First-principles data

Crystal; Case; Functional; Remark; Result
the reaction N2H4* → 2 NH2* on Ir(111) precovered with 3.1 acac per nm²; 1.61 nm² cell, acac: acetylacetonate; harmonic transition-state theory on RPBE//rev-vdW-DF2; "the layer rearranges into a higher form than its reference, and a lower one may exist; the layer has a lower arrangement that the search missed; the search may have missed a lower arrangement of the layer"; "log10 k_fwd (s⁻¹) at 200 °C 5.7; log10 k_fwd (s⁻¹) at 300 °C 7.1; log10 k_fwd (s⁻¹) at 400 °C 8.1"
transfer of an H atom from adsorbed Mo((CH3)3CN)2(N(CH3)2)2 to the Mo(110) surface, giving Mo((CH3)3CN)2(CH3NCH2)(N(CH3)2)* + H*, with 14.3 Si atoms per nm² already adsorbed; simulation cell of 1.75 nm² in the surface plane; harmonic transition-state theory on RPBE//rev-vdW-DF2; "an adsorbed state may be short-lived; the reactant is unbound in this method, so this means little"; "log10 k_fwd (s⁻¹) at 200 °C -4.9; log10 k_fwd (s⁻¹) at 300 °C -1.8; log10 k_fwd (s⁻¹) at 400 °C 0.5"
reaction Pt(CH3)3(Cp)* → Pt(CH3)3* + (Cp)* on Si-terminated PtSi(011) (axes b < a < c) precovered with 15.8 Si per nm²; simulation cell of 1.58 nm² in the surface plane; harmonic transition-state theory on optB88-vdW//rev-vdW-DF2; "the same calculation in rev-vdW-DF2 missed its lab check on clean surfaces' barriers; the search may have missed a lower arrangement of the layer; DFT didn't follow the whole path; may be too fast, as any rise to the separated fragments isn't counted"; "log10 k_fwd (s⁻¹) at 200 °C 8.2; log10 k_fwd (s⁻¹) at 300 °C 8.9; log10 k_fwd (s⁻¹) at 400 °C 9.3; log10 of the probability of reaction per surface impingement from the gas at 300 °C -2.7"
the reaction Al(N(CH3)2)(Cp)* → Al(N(CH3)2)* + (Cp)* on Al-terminated Ni2Al3(10-11); -; harmonic transition-state theory on optB88-vdW//rev-vdW-DF2; the same calculation in rev-vdW-DF2 missed its lab check on barriers; "log10 k_fwd (s⁻¹) at 200 °C 6.3; log10 k_fwd (s⁻¹) at 300 °C 7.6; log10 k_fwd (s⁻¹) at 400 °C 8.5; log10 kb (s⁻¹ per site, unit coverages) at 300 °C 5.4"
Si3H8* → SiH3SiH2SiH2* + H*, Co/Si-terminated CoSi(100), 3.2 Me-amd nm⁻² precoverage; 1.56 nm² cell, Me-amd: N,N'-dimethylacetamidinate; harmonic transition-state theory on r²SCAN+rVV10//rev-vdW-DF2; "the same calculation in rev-vdW-DF2 missed its lab check on clean surfaces' barriers; it may split as it lands; the layer has a lower arrangement that the search missed; the slab's lower magnetic state isn't used"; "log10 k_fwd (s⁻¹) at 200 °C 7.9; log10 k_fwd (s⁻¹) at 300 °C 8.8; log10 k_fwd (s⁻¹) at 400 °C 9.4"
the reaction Cu(P(CH3)3)(acac)* → Cu(CH3C(O)CHC(CH2)O)(P(CH3)3)* + H* on Al/Cu-terminated η2-CuAl(001) (axes b < c < a); acac: acetylacetonate; harmonic transition-state theory on rev-vdW-DF2; this method missed its lab check on barriers; "log10 k_fwd (s⁻¹) at 200 °C 6.4; log10 k_fwd (s⁻¹) at 300 °C 7.3; log10 k_fwd (s⁻¹) at 400 °C 8.0; log10 of the probability of reaction per surface impingement from the gas at 300 °C 0.0"
Rh(CH2CHCH2)(CO)2* → Rh(CH2CHCH)(CO)2* + H* on Rh(111) already carrying 2.0 × 10¹⁴ CH2CHCH2/cm²; simulation cell of 1.01 nm² in the surface plane; harmonic transition-state theory on r²SCAN+rVV10//rev-vdW-DF2; "the same calculation in rev-vdW-DF2 missed its lab check on clean surfaces' barriers; the slab's lower magnetic state isn't used; may be too fast, as any rise to the separated fragments isn't counted"; "log10 k_fwd (s⁻¹) at 200 °C 7.0; log10 k_fwd (s⁻¹) at 300 °C 8.0; log10 k_fwd (s⁻¹) at 400 °C 8.8; log10 of the probability of reaction per impinging gas molecule at 300 °C, provided the layer does not block it 0.0"
AlBrI2* → AlI2* + Br* over the clean Al-terminated D023-ZrAl3(110) surface; -; harmonic transition-state theory on RPBE//rev-vdW-DF2; -; "log10 k_fwd (s⁻¹) at 200 °C 12.3; log10 k_fwd (s⁻¹) at 300 °C 12.3; log10 k_fwd (s⁻¹) at 400 °C 12.3; log10 kb (s⁻¹ per site, unit coverages) at 300 °C 10.1; log10 of the probability of reaction per surface impingement from the gas at 300 °C 0.0"
(CH3)3CNH2* → CH3C(CH2)(CH3)NH2* + H* on Ru(0001) already carrying 2.0 × 10¹⁴ CH2CHCHCH2/cm²; simulation cell of 1.02 nm² in the surface plane; harmonic transition-state theory on RPBE//rev-vdW-DF2; "may be too fast, as any rise to the separated fragments isn't counted; the reactant is unbound in this method, so this means little"; "log10 k_fwd (s⁻¹) at 200 °C 2.0; log10 k_fwd (s⁻¹) at 300 °C 3.9; log10 k_fwd (s⁻¹) at 400 °C 5.2"
the reaction Al(C2H5)2(dmap)* → Al(C2H5)(dmap)* + C2H5* on Al-terminated NiAl(100); dmap: 1-dimethylamino-2-propoxide; harmonic transition-state theory on RPBE//rev-vdW-DF2; no saddle was found on the path; "log10 k_fwd (s⁻¹) at 200 °C 12.9; log10 k_fwd (s⁻¹) at 300 °C 13.0; log10 k_fwd (s⁻¹) at 400 °C 13.1; log10 kb (s⁻¹ per site, unit coverages) at 300 °C 3.5; log10 of the probability of reaction per surface impingement from the gas at 300 °C -3.2"
the reaction SiH3N(CH3)2* → N(CH3)2* + SiH3* on Si-terminated IrSi(011) (axes b < a < c) precovered with 5.1 F per nm²; 1.57 nm² cell; harmonic transition-state theory on r²SCAN+rVV10//rev-vdW-DF2; "the same calculation in rev-vdW-DF2 missed its lab check on clean surfaces' barriers; it may split as it lands; the surface itself rearranges; only an estimate, as no saddle converged; may be too fast, as any rise to the separated fragments isn't counted"; "log10 k_fwd (s⁻¹) at 200 °C 2.8; log10 k_fwd (s⁻¹) at 300 °C 4.4; log10 k_fwd (s⁻¹) at 400 °C 5.5"
the reaction SiH3Cl* → SiH2Cl* + H* on Si-terminated CoSi2(111) precovered with 5.4 Co per nm²; 1.12 nm² cell; harmonic transition-state theory on r²SCAN+rVV10//rev-vdW-DF2; "the same calculation in rev-vdW-DF2 missed its lab check on clean surfaces' barriers; may include the slab's own magnetism; an adsorbed state may be short-lived; it may split as it lands; DFT didn't follow the whole path"; "log10 k_fwd (s⁻¹) at 200 °C 12.7; log10 k_fwd (s⁻¹) at 300 °C 12.7; log10 k_fwd (s⁻¹) at 400 °C 12.8"
the reaction Ru(EtCp)2* → Ru(cyclo[C(CHCH3)CHCHCHCH])(EtCp)* + H* on Al-terminated RuAl(100) precovered with 13.6 H per nm²; 1.61 nm² cell; harmonic transition-state theory on rev-vdW-DF2; "this method missed its lab check on clean surfaces' barriers; may be too fast, as any rise to the separated fragments isn't counted"; "log10 k_fwd (s⁻¹) at 200 °C 1.6; log10 k_fwd (s⁻¹) at 300 °C 3.5; log10 k_fwd (s⁻¹) at 400 °C 4.8"
H loss from adsorbed Si3H8 to give SiH3SiHSiH3* and H* on the Ni/Si termination of NiSi(111) after preadsorption of 2.6 PF3/nm²; simulation cell of 1.16 nm² in the surface plane; harmonic transition-state theory on RPBE//rev-vdW-DF2; "an adsorbed state may be short-lived; the reactant is unbound in this method, so this means little"; "log10 k_fwd (s⁻¹) at 200 °C 7.1; log10 k_fwd (s⁻¹) at 300 °C 8.0; log10 k_fwd (s⁻¹) at 400 °C 8.8"
the reaction TiI4* → TiI3* + I* on Al-terminated Al3Ti(110) precovered with 17.1 Al per nm²; 1.4 nm² cell; harmonic transition-state theory on RPBE//rev-vdW-DF2; "an adsorbed state may be short-lived; it may split as it lands; the saddle has no imaginary mode on a rigid slab; may be too fast, as any rise to the separated fragments isn't counted"; "log10 k_fwd (s⁻¹) at 200 °C 12.1; log10 k_fwd (s⁻¹) at 300 °C 12.1; log10 k_fwd (s⁻¹) at 400 °C 12.1"
elementary step Si3H8* → SiH3SiH2SiH2* + H* on the Si termination of tetragonal MoSi2(112) at 14.5 nm⁻² F precoverage; simulation cell of 1.24 nm² in the surface plane; harmonic transition-state theory on RPBE//rev-vdW-DF2; "the surface itself rearranges; the layer rearranges into a lower form than its reference; the layer has a lower arrangement that the search missed; the barrier may be far too high, as the path may not begin at the reactant's lowest pose; counts from the reactant's rearranged layer; the top may be too high, as its layer is in a higher form than the reactant's; may include a further rebuilding of the surface; the reactant is unbound in this method, so this means little"; "log10 k_fwd (s⁻¹) at 200 °C -11.3; log10 k_fwd (s⁻¹) at 300 °C -7.3; log10 k_fwd (s⁻¹) at 400 °C -4.5"
reaction HfCp2(NH)Cl2* → HfCp2(NH)Cl* + Cl* on Hf/N-terminated HfN(100); -; harmonic transition-state theory on r²SCAN+rVV10//rev-vdW-DF2; "the same calculation in rev-vdW-DF2 missed its lab check on barriers; the saddle has no imaginary mode on a rigid slab"; "log10 k_fwd (s⁻¹) at 200 °C 11.8; log10 k_fwd (s⁻¹) at 300 °C 11.8; log10 k_fwd (s⁻¹) at 400 °C 11.8; log10 kb (s⁻¹ per site, unit coverages) at 300 °C 3.9"
CH2CCHN* → CH2CCN* + H* on Al/Cu-terminated θ-CuAl2(101); -; harmonic transition-state theory on optB88-vdW//rev-vdW-DF2; "the same calculation in rev-vdW-DF2 missed its lab check on barriers; the surface itself rearranges"; "log10 k_fwd (s⁻¹) at 200 °C -0.2; log10 k_fwd (s⁻¹) at 300 °C 2.2; log10 k_fwd (s⁻¹) at 400 °C 3.9; log10 kb (s⁻¹ per site, unit coverages) at 300 °C 7.0"
SiH3Br* ⟶ SiH2Br* + H* on the Si-terminated ZrSi2(021) surface (c < a < b); -; harmonic transition-state theory on rev-vdW-DF2; this method missed its lab check on barriers; "log10 k_fwd (s⁻¹) at 200 °C 10.8; log10 k_fwd (s⁻¹) at 300 °C 11.1; log10 k_fwd (s⁻¹) at 400 °C 11.3; log10 kb (s⁻¹ per site, unit coverages) at 300 °C 0.7; log10 of the probability of reaction per surface impingement from the gas at 300 °C -0.7"